Calculated properties

According to r2SCAN + dilute-defect thermodynamics with r2SCAN vibrations, Hf on the Al site in intermetallic HfAl (Cmcm) (remark: not checked against measurements) has a lg cd at thermal equilibrium, 400 °C, stoichiometric material, cd per lattice site of -9.6, a lg cd at thermal equilibrium, 400 °C, +0.2 at.% Al off stoichiometry, cd per lattice site of -16.5 and a lg cd at thermal equilibrium, 400 °C, +0.2 at.% Hf off stoichiometry, cd per lattice site of -2.7.

At the r2SCAN + dilute-defect thermodynamics with r2SCAN vibrations level, Al on the Pt site in PtAl₂ (platinum dialuminide) (Fm3̄m) (remark: not checked against measurements) shows a lg cd at thermal equilibrium, 400 °C, stoichiometric material, cd per lattice site of -10.9, a lg cd at thermal equilibrium, 400 °C, +0.2 at.% Al off stoichiometry, cd per lattice site of -4.4 and a lg cd at thermal equilibrium, 400 °C, +0.2 at.% Pt off stoichiometry, cd per lattice site of -14.1.

According to PBEsol + dilute-defect thermodynamics with r2SCAN vibrations, an Al interstitial in Al₃Zr (zirconium trialuminide) (Pm3̄m) (Al-Al dumbbell on Al's site, oriented about ⟨001⟩) (remark: not checked against measurements) has a lg cd at thermal equilibrium, 400 °C, stoichiometric material, cd per lattice site of -24.0, a lg cd at thermal equilibrium, 400 °C, +0.2 at.% Al off stoichiometry, cd per lattice site of -22.9 and a lg cd at thermal equilibrium, 400 °C, +0.2 at.% Zr off stoichiometry, cd per lattice site of -24.9.

At the PBEsol + dilute-defect thermodynamics with r2SCAN vibrations level, Al on Ni's site in Ni5Al3 (Cmmm) (site of multiplicity 4 and symmetry ..2/m, with the a axis shorter than b) (remark: not checked against measurements) shows a lg cd at thermal equilibrium, 400 °C, stoichiometric material, cd per lattice site of -10.2, a lg cd at thermal equilibrium, 400 °C, +0.2 at.% Al off stoichiometry, cd per lattice site of -8.9 and a lg cd at thermal equilibrium, 400 °C, +0.2 at.% Ni off stoichiometry, cd per lattice site of -11.4.

According to r2SCAN + dilute-defect thermodynamics with r2SCAN vibrations, Al on the Pd site in intermetallic Pd₂Al₃ (P3̄m1) (remark: not checked against measurements) has a lg cd at thermal equilibrium, 400 °C, stoichiometric material, cd per lattice site of -4.4, a lg cd at thermal equilibrium, 400 °C, +0.2 at.% Al off stoichiometry, cd per lattice site of -2.7 and a lg cd at thermal equilibrium, 400 °C, +0.2 at.% Pd off stoichiometry, cd per lattice site of -6.8.

According to RPBE + dilute-defect thermodynamics with r2SCAN vibrations, antisite–interstitial pair (Ca_Al + Al_i) in intermetallic Al₂Ca (Fd3̄m) (lowest such form found) (remark: not checked against measurements) has a lg cd at thermal equilibrium, 400 °C, stoichiometric material, cd per lattice site of -23.2, a lg cd at thermal equilibrium, 400 °C, +0.2 at.% Al off stoichiometry, cd per lattice site of -27.0 and a lg cd at thermal equilibrium, 400 °C, +0.2 at.% Ca off stoichiometry, cd per lattice site of -18.4.

According to PBEsol + dilute-defect thermodynamics with r2SCAN vibrations, Si on the Lu site in LuSi (lutetium monosilicide) (Cmcm) (remark: not checked against measurements) has a lg cd at thermal equilibrium, 400 °C, stoichiometric material, cd per lattice site of -17.3, a lg cd at thermal equilibrium, 400 °C, +0.2 at.% Lu off stoichiometry, cd per lattice site of -45.0 and a lg cd at thermal equilibrium, 400 °C, +0.2 at.% Si off stoichiometry, cd per lattice site of -2.7.

According to r2SCAN + dilute-defect thermodynamics with r2SCAN vibrations, the vacancy in Cu (copper) (Fm3̄m) (remark: this method missed its lab check on diffusion in compounds, but not in pure metals) has a log10 of the equilibrium defect concentration per lattice site at 400 °C of -8.3.